First-principles data

DLPNO-CCSD(T)/CBS//B3LYP-D4 plus ωB97M-V/SMD solvation predicts that the aqueous reaction HF + Zn(OH)(OZn(OH)(H2O)2)(H2O)2 → ZnF(OH)(H2O)2 + Zn(OH)2(H2O)2 (undissociated molecules at 1 mol/L in pure water, no explicit solvent) (remark: checked against only a few measurements; the continuum hydrates HF too weakly) has a reaction Gibbs energy Δ_rG at 25 °C of -6.8 kJ/mol.
r2SCAN + spin-orbit coupling + Boltzmann transport with a constant relaxation time gives SrNiGe2 in Cmcm (r2SCAN structure, axes c < a < b) (remark: the same calculation in r2SCAN missed its lab check on Hall coefficients for a constant mean free path; a component's sign depends on the scattering that is assumed; so anisotropic that a polycrystal's value can lie far from the mean) a weak-field ordinary Hall coefficient at 295 K with the magnetic field along the a axis of 3.36 ×10⁻¹⁰ m³/C, an initial slope dρ_H/dB of the ordinary Hall resistivity for B ∥ b at 295 K (negative if electron-like) of 0.400 ×10⁻¹⁰ m³/C, an ordinary Hall coefficient R_0 in the low-field limit (T = 295 K, H ∥ c, negative for electrons) of 0.451 ×10⁻¹⁰ m³/C and an orientationally averaged weak-field ordinary Hall coefficient at 295 K of 1.40 ×10⁻¹⁰ m³/C.
ωB97M-V//ωB97X-D3(BJ) predicts that the gas-phase dissociation Cu(PF3)⁻ → Cu + PF3⁻ (remark: not checked against measurements) has a 0 K dissociation energy of 1.91 eV.
r2SCAN predicts that an additional indium atom in an amorphous SiOCN matrix containing 11% hydrogen (charge state +1, E_F at midgap, averaged over the lowest-energy site of each cell) (remark: not checked against measurements; the glass is a bond-switching model) has a formation energy with μ_In = E(bulk In) of 0.85 eV and an E_sol (ref. free In atom) of -1.55 eV.
HSE06-D3(BJ)//r2SCAN+rVV10 with a CCSD(T) cluster correction predicts that the etch step (*O)2SiF2 + HF(g) + HF(g) → (*O)SiF3 + *OH + HF(g) (HF breaking the Si-O back bond, with a second HF as the proton's relay) on α-quartz SiO2(0001) with 9.7 F per nm² (1.44 nm² cell) (remark: not checked against measurements; a better way to the gas may need less) has a desorption energy of the gas-phase product of 0.23 eV.
ωB97M-V//PBE0-D3(BJ) gives the gas-phase reaction BMe3 + HF → BMe2F + CH4 (remark: not checked against measurements; the barrier from the reactants' complex may be much higher) an enthalpy of activation at 298 K (one step, relative to separated reactants) of 71.7 kJ/mol, a Δ‡G (one step, 298 K, 1 bar, from separated reactants) of 118 kJ/mol, a Δ‡G (one step, 500 K, 1 bar, from separated reactants) of 147 kJ/mol and a Δ‡G (one step, 700 K, 1 bar, from separated reactants) of 176 kJ/mol.
HSE06 ΔSCF on r2SCAN+rVV10 geometries gives a Zr atom (bonded to 4 N, and to O of the surface) of intact adsorbed Zr(NMe2)4 on a-InGaZnO4 with OH coverage of 6.9 nm⁻² (0.86 nm⁻² coverage) (remark: its lab check passed, but had no case like this; one small patch, and a learned potential made the glass; the surface is metastable, as it has a lower form; its calibration, in a metal, may not carry over; at best metastable, as a reacted form is lower; less sure for a transition metal in a compound) a binding energy E_b of the zirconium 3d5/2 level with respect to the vacuum level of the surface without adsorbates (calibrated to one measured line) of 185.49 eV.
ωB97X-D3(BJ) gives gaseous SiF4(NMe3) (name: tetrafluoro(trimethylamine)silicon) a zero-point vibrational energy (ZPVE) of 3.753 eV.
CCSD(T)//ωB97X-D3(BJ) predicts that the gas-phase dissociative ionization e⁻ + Ti(NEtMe) → Ti⁺ + NEtMe + 2 e⁻ (remark: not checked against measurements; a ground state's spin is unsure) has a thermodynamic threshold energy at 0 K of 9.91 eV.
optB88-vdW//rev-vdW-DF2 predicts that CCN adsorbed on Al/Sc-terminated Al3Sc(111) (remark: the same calculation in rev-vdW-DF2 missed its lab check) has a formation energy taking CH4(g), NH3(g) and H2(g) as reference states of 3.07 eV.
r2SCAN predicts that Ge_Zr in cubic zirconium nitride (remark: not checked against measurements) has a one third of the trace of the isotropic elastic dipole tensor, Tr(P)/3 (positive if the defect expands the lattice) of 2.4 eV.
rev-vdW-DF2 predicts that Ru(CH3NC(CH2)NCH3)(Me-amd)(CO)2 adsorbed on Ru(10-11) (Me-amd: N,N'-dimethylacetamidinate) has a q_ads (Bader) of -1.48 e, a work function change upon adsorption at one adsorbate per 1.59 nm² of -0.91 eV and a largest harmonic frequency of the adsorbed species of 3104 cm-1.
ωB97M-V//ωB97X-D3(BJ) predicts that gaseous PtS2 (name: platinum disulfide) (remark: spin-contaminated) has a S 3p AO contribution to the excess-electron MO (optimized anion) of 72 %, a Pt 5d AO contribution to the excess-electron MO (optimized anion) of 27 % and a r.m.s. radius of the attached electron's orbital in the geometry-optimised anion of 1.9 Å.
PBEsol + Boltzmann transport with a constant mean free path gives BaPdAs in P-6m2 (r2SCAN structure) (remark: the same calculation in r2SCAN missed its lab check; without dispersion, so weakly bound layers or chains may lie too far apart; so anisotropic that a polycrystal's value can lie far from the mean) an apparent carrier concentration from the magnitude of the mean Hall coefficient at 295 K of 0.937 ×10²² cm⁻³ and a μ_H/λ at 295 K (mean free path λ in nm) of 3.78 cm²/(V s).
rev-vdW-DF2 gives the surface reaction BN(ads) → B(ads) + N(ads) on Si-terminated t-MoSi2(112), t = tetragonal (remark: the surface itself rearranges) a B-N bond length in the transition state (breaking bond) of 2.14 Å, an imaginary frequency of the transition state (magnitude, rigid slab) of 321 cm-1, a q_Bader(ads) at the TS of -2.72 e and a ZPE correction to E_a,fwd of -0.05 eV.
optB88-vdW//r2SCAN+rVV10 gives PH3 adsorbed on a-Si2N2O with NH2, OH and NH surface densities of 1.7, 3.4 and 3.4 nm⁻² (slab cell with a surface area of 1.18 nm²) (remark: not checked against measurements; one patch of a glass that a learned potential made; the slab has a lower form) a molecular ΔE_ads (negative for binding) of -0.39 eV.